Crystal; Symmetry; Theory; Result
NaIn2PaBr8; P2/m; r2SCAN+rVV10; cell volume per atom 36.1 Å3/atom
Ba3CaU2S9; P-3m1; r2SCAN+rVV10; size of the spin moment per uranium atom with spin-orbit interaction included 1.04 μB
BaZn3F9; P6/mmm, no. 191; r²SCAN; "real part of the dielectric constant at a wavelength of 633 nm 1.0; Im(ε) at 633 nm 0.09"
LaYAu2; P4/mmm, no. 123; r²SCAN; "Au 5d orbital occupancy per atom 9.6; Au 5d-band center vs. E_F (occupied states) -4.92 eV"
Nb4SnC2Bi; P-6m2, no. 187; r²SCAN; "C 2p orbital occupancy per atom 3.2; C 2p-band center vs. E_F (occupied states) -4.69 eV; Bi 6s orbital occupancy per atom 1.7; Bi 6s-band center vs. E_F (occupied states) -11.90 eV; Bi 6p orbital occupancy per atom 3.3; Bi 6p-band center vs. E_F (occupied states) -3.95 eV"
Ba4Hf3TiO12; Amm2; r²SCAN; ΔE(VB1–VB2) 0.00 eV
Ca3Mg4; I4/mmm; r²SCAN; "CIELAB lightness L* 90; a* (CIELAB colour) 0.00; CIELAB b* (+ yellow, − blue) 0.00; CIELAB chroma 1"
Te2Se; P-3m1; r2SCAN+rVV10; "spectral reflectance R(λ) at 450 nm 95 %; spectral reflectance R(λ) at 550 nm 95 %; spectral reflectance R(λ) at 633 nm 94 %; spectral reflectance R(λ) at 650 nm 94 %"
K2Cd2PuTe4; C2/m; r2SCAN+rVV10; cell volume per atom 34.3 Å3/atom
YAuSb2; P4/nmm, no. 129; r²SCAN; density of states at the Fermi energy 0.31 per eV per atom
La4InSbN; Cmcm, no. 63; r2SCAN+rVV10; calculated energy gap including spin-orbit interaction 0.00 eV
CoFe2Br8; C2/m, no. 12; r2SCAN+U+rVV10 shifted to the HSE06 gap; "direct optical absorption onset E_onset at 1 μm⁻¹ 2.89 eV; calculated onset–gap separation (E_onset − E_gap) 0.08 eV; direct optical absorption onset E_onset at 10 μm⁻¹ 3.04 eV; α_dir(589 nm) 0.00 per μm; maximum theoretical PV efficiency for a 0.5-micrometer-thick absorber (direct absorption only) 5.9 %"
Fe2NiZn; P4mm, no. 99; r²SCAN; cell volume per atom 11.9 Å3/atom
MnCoGe; P4/nmm; r²SCAN; resistivity–mean free path product along the worst axis 55.3 ×10⁻¹⁶ Ω m²
Ca8Cu2Zn; Cm, no. 8; r²SCAN; "Cu 3d orbital occupancy per atom 9.9; Cu 3d-band center vs. E_F (occupied states) -2.94 eV; Zn 3d orbital occupancy per atom 10; Zn 3d-band center vs. E_F (occupied states) -7.14 eV"
Gd2MoO6; C2/c, no. 15; r2SCAN shifted to the HSE06 gap; "direct optical absorption onset E_onset at 1 μm⁻¹ 3.89 eV; calculated onset–gap separation (E_onset − E_gap) 0.43 eV; direct optical absorption onset E_onset at 10 μm⁻¹ 4.34 eV; α_dir(589 nm) 0.00 per μm; maximum theoretical PV efficiency for a 0.5-micrometer-thick absorber (direct absorption only) 0.3 %"
LaPt3Al5; Pnma, no. 62; r²SCAN; "lanthanum 5d density of states at the Fermi energy per eV per lanthanum atom 0.61; lanthanum 4f density of states at the Fermi energy per eV per lanthanum atom 0.097; platinum 5d density of states at the Fermi energy per eV per platinum atom 0.16; aluminum 3p density of states at the Fermi energy per eV per aluminum atom 0.30"
PuAgGa; P-6m2, no. 187; r²SCAN; calculated energy gap including spin-orbit interaction 0.00 eV
TaRuGa; P-62m; r²SCAN; mean interband ε″ (800–2500 nm) 17
LiTlSnS2; C2/m, no. 12; r2SCAN+rVV10; "average QTAIM atomic volume of Li 3.2 Å3; average QTAIM atomic volume of Tl 30.9 Å3; average QTAIM atomic volume of Sn 25.5 Å3; average QTAIM atomic volume of S 31.3 Å3"
BaPuTiO6; P-31c; r2SCAN shifted to the HSE06 gap; "refractive index at 589 nm (E ⊥ c) 2.28; n_c(589 nm) 1.96"
PaVSiO6; P312, no. 149; r2SCAN shifted to the HSE06 gap; "n(0) 2.13; electronic part of the relative permittivity (ε_el) 4.52; 589 nm refractive index 2.21; long-wavelength birefringence 0.009; birefringence at a wavelength of 589 nm 0.023; V_d 14"
Li2PtAl; F-43m, no. 216; r²SCAN; "Im ε_inter at ħω = 0.5 eV 17; Im ε_inter at ħω = 0.75 eV 22; Im ε_inter at ħω = 1 eV 39; Im ε_inter at ħω = 1.25 eV 23; Im ε_inter at ħω = 1.5 eV 15; Im ε_inter at ħω = 2 eV 5.6"
LiZr3Ir4; I4/mmm, no. 139; r²SCAN; "total DOS at the Fermi energy calculated with SOC 0.34 per eV per atom; spin-orbit-corrected cohesive energy E_coh 6.28 eV atom⁻¹"